formula  symmetry  case  functional  remark  highest zone-center phonon frequency [cm⁻¹]
Cr<sub>3</sub>FeMo<sub>2</sub>  R-3m  -  GGA-PBEsol  without LO-TO splitting  394
Al<sub>3</sub>MoY<sub>2</sub>  R-3m  -  GGA-PBEsol  without LO-TO splitting  371
Ag<sub>2</sub>GaLuSe<sub>2</sub>Te<sub>2</sub>  C2  -  r²SCAN  without LO-TO splitting  217
AlCuMg  Imma  -  HSE  without LO-TO splitting  434
GeO<sub>6</sub>SiSn  P312  under biaxial strain of -4.5% in the (0001) plane  HSE  without LO-TO splitting  858
AgInMgTi  P4mm  -  GGA-PBEsol  without LO-TO splitting  221
F<sub>8</sub>Na<sub>6</sub>Sr  R-3  keeping the SrAg<sub>6</sub>F<sub>8</sub> lattice  r²SCAN  without LO-TO splitting  324
Hf<sub>5</sub>O<sub>6</sub>Zr  P-6  sheared by +1.5% between the [1-100] and [0001] axes  SevenNet-0 (machine-learned potential)  without LO-TO splitting  598